DFT results

Cl_O defect in a-Ga-Zn-O (Ga/Zn = 1/1), 3-fold O site, pre-defect distances 1.84/1.86 Å to Ga and 1.94 Å to Zn by HSE06 (remark: a learned potential made the glass; not checked against measurements; one site in one model; includes a lasting rearrangement of the glass) => reaction energy for filling the oxygen vacancy with ½Cl2 (charge state 0 → +1, Fermi level at the CBM, negative if favorable) -0.94 eV
Cl_O defect in a-Ga-Zn-O (Ga/Zn = 5/1), averaged over sites by DD-PBE0 (remark: a learned potential made the glass; not checked against measurements) => reaction energy for filling the oxygen vacancy with ½Cl2 (charge state 0 → +1, Fermi level at the CBM, negative if favorable) 0.07 eV